DFT results

Compound  Space group  Case  Functional  Ratio of the maximum p-type power factor along the best axis to the worst-axis power factor at the same carrier concentration (AMSET, 300 K)  Peak p-type ZT at 300 K with an assumed lattice thermal conductivity  Valence-band deformation potential [eV]  Electronic contribution to the dielectric constant as entered in AMSET  Total (electronic + ionic) dielectric constant passed to AMSET  ħω_po [meV]
ordered Ag2In0.125Al0.875BO4  I-4  temperature: 300, carriers: holes, doping: 19  DFT-r2SCAN  2.1  0.03  3.4  4.3  10.7  41